First-principles data

Calculations on intermetallic TiAl7 (P2/m, #10) with r2SCAN yield an a of 4.920 Å, a cell parameter along the b axis of 2.858 Å and a unit cell dimension c of 9.213 Å.
With r2SCAN, we obtain for Te substituting for Sb in GaAlSb2 (C222) (16.7% Te) an a of 3.295 Å, a cell parameter along the b axis of 7.611 Å, a unit cell dimension c of 7.692 Å, an average of the 6 shortest interatomic distances from the doping site of 3.088 Å and a relative change in mean atomic volume of 2.713 %.
With r2SCAN, we obtain for Cr substituting for Fe in Hf2FeIr (P4/mmm) (1 in 8) an a of 4.539 Å, a unit cell dimension c of 3.240 Å, an average of the 8 shortest interatomic distances from the doping site of 2.785 Å and a relative change in mean atomic volume of -0.023 %.
Calculations on Au on a lattice site in rhombohedral antimony (R-3m, #166) (1 of 32 replaced) with r2SCAN yield an a of 4.298 Å, a unit cell dimension c of 11.57 Å, an average of the 6 shortest interatomic distances from the doping site of 2.982 Å and a relative change in mean atomic volume of -2.276 %.
With PBEsol, we obtain for Li2UN2 (P-3m1) an a of 3.449 Å and a unit cell dimension c of 5.480 Å.
Calculations on an I substitutional on Cl in KAgOsCl6 (potassium silver osmium chloride) (P312, #149) (1 of 18 replaced) with r2SCAN yield an a of 6.770 Å, a unit cell dimension c of 6.480 Å, a d_avg (doped site to nearest atom) of 2.660 Å and a relative change in mean atomic volume of 0.543 %.
With r2SCAN, we obtain for H substituting for O (6-fold site) in A-type Y2O3 (P-3m1) (11.1% H) an a of 3.709 Å, a unit cell dimension c of 5.775 Å, an average of the 6 shortest interatomic distances from the doping site of 2.656 Å and a relative change in mean atomic volume of 1.678 %.
Calculations on Zn6STe5 (Pm, #6) with r2SCAN yield an a of 7.344 Å, a cell parameter along the b axis of 4.247 Å and a unit cell dimension c of 10.37 Å.
Calculations on a Mg substitutional on vanadium in Cu3Au-type VIr3 (x_Mg = 25%) with r2SCAN yield an a of 3.822 Å, an average of the 12 shortest interatomic distances from the doping site of 2.741 Å and a relative change in mean atomic volume of 0.985 %.
With r2SCAN, we obtain for Bi substituting for S in Cd3STe2 (P3m1) (1 in 4) an a of 4.551 Å, a unit cell dimension c of 10.97 Å, an average of the 4 shortest interatomic distances from the doping site of 2.896 Å and a relative change in mean atomic volume of 3.255 %.
Calculations on a Ce substitutional on Nb in niobium monosulfide (P3m1, #156) (1 of 18 replaced) with PBEsol yield an a of 3.289 Å, a unit cell dimension c of 3.316 Å, an average of the 6 shortest interatomic distances from the doping site of 2.620 Å and a relative change in mean atomic volume of 2.409 %.
Calculations on a Fe substitutional on Co in Co2CuSi2 (cobalt copper silicide) (P4/mbm, #127) (1 of 12 replaced) with r2SCAN yield an a of 6.549 Å, a unit cell dimension c of 2.572 Å, an average of the 13 shortest interatomic distances from the doping site of 2.537 Å and a relative change in mean atomic volume of 0.082 %.
With r2SCAN, we obtain for W substituting for Nb in KNbO3 (Amm2) (1 in 6) an a of 3.983 Å, a cell parameter along the b axis of 5.638 Å, a unit cell dimension c of 5.641 Å, an average of the 6 shortest interatomic distances from the doping site of 1.939 Å and a relative change in mean atomic volume of -2.674 %.
Calculations on C substituting for O (next to 4 La) in La2Zr2O7 (Fd-3m) (1 in 28) with r2SCAN yield an a of 10.84 Å, an average of the 4 shortest interatomic distances from the doping site of 2.406 Å and a relative change in mean atomic volume of 0.761 %.
Calculations on 6H-BaFeO3 with r2SCAN yield an a of 5.626 Å and a unit cell dimension c of 13.66 Å.
With r2SCAN, we obtain for a K substitutional on Cs in CsF2 (cesium fluoride) (I4/mmm, #139) (x_K = 12.5%) an a of 4.117 Å, a unit cell dimension c of 7.259 Å, an average of the 2 shortest interatomic distances from the doping site of 2.759 Å and a relative change in mean atomic volume of -3.346 %.
With r2SCAN, we obtain for a Ge substitutional on In in Ti2Pd2InSb (titanium palladium indium antimonide) (Fdd2, #43) (1 of 4 replaced) an a of 8.676 Å, a cell parameter along the b axis of 8.679 Å, a unit cell dimension c of 12.33 Å, an average of the 10 shortest interatomic distances from the doping site of 2.856 Å and a relative change in mean atomic volume of -1.382 %.
With r2SCAN, we obtain for In substituting for Ge (site 1 of 4) in Ni6PtGe4 (P3m1) (1 in 12) an a of 3.916 Å, a unit cell dimension c of 11.03 Å, an average of the 7 shortest interatomic distances from the doping site of 2.700 Å and a relative change in mean atomic volume of 1.566 %.
With PBEsol, we obtain for a (010) slab of TiTaO4 (titanium tantalum oxide) (thickness t ≈ 11 Å (ordered-cell indices)) an a of 4.670 Å, a cell parameter along the b axis of 5.023 Å, an avg. NN distance rNN of 1.913 Å and a thickness excluding van der Waals radii of 9.961 Å.
With r2SCAN, we obtain for Al substituting for Ga (7-fold site) in Ba4Ga2O (P21/m) (1 in 8) an a of 8.125 Å, a cell parameter along the b axis of 7.437 Å, a unit cell dimension c of 8.891 Å, a d_avg (doped site to nearest atom) of 2.591 Å and a relative change in mean atomic volume of 0.563 %.
With rVV10, we obtain for In4Ga4S3Se5 (P3m1, #156) an a of 3.908 Å and a unit cell dimension c of 32.40 Å.
Calculations on Ag11CuSn3Sb (silver copper tin antimonide) (Pmm2, #25) with r2SCAN yield an a of 4.802 Å, a cell parameter along the b axis of 11.88 Å and a unit cell dimension c of 5.216 Å.
Calculations on rock-salt cadmium oxide with PBEsol yield an a of 4.707 Å, a density ρ of 8.179 g/cm^3, an avg. NN distance rNN of 2.353 Å and a mean bond length at the Cd site for 6-fold coordination of 2.353 Å. Measurements on it find a = 4.689 Å (298 K) and a density of 8.15 g/cm³ (293 K, crystalline).
Calculations on N substituting for O (site 1 of 9) in GaAlO3 (Cm) (1 in 27) with r2SCAN yield an a of 15.97 Å, a cell parameter along the b axis of 3.075 Å, a unit cell dimension c of 6.138 Å, an average of the 3 shortest interatomic distances from the doping site of 1.809 Å and a relative change in mean atomic volume of 0.528 %.